HfPt₃S₃Te₃Se₂, 2D sheet; WC (remark: doubtful: it includes the strain energy of another functional's geometry); energy of mixing from HfPt3S3Se5 and HfPt3S3Te5 as such sheets: -4.268 meV/atom
HfPt₃S₃Te₄Se, 2D sheet; WC (remark: doubtful: it includes the strain energy of another functional's geometry); energy of mixing from HfPt3S3Se5 and HfPt3S3Te5 as such sheets: 9.333 meV/atom